Computed values

Within r²SCAN+rVV10, the (11-20) face of hexagonal TiS in P-6m2 (d_slab = 9.8 Å) is found to have an E_vac − EF of 3.66 eV.